| Formula | Symmetry | Functional | Magnetic moment [μB/atom] |
|---|---|---|---|
| NbV3O8 | Immm | r2SCAN+U | 0.33 |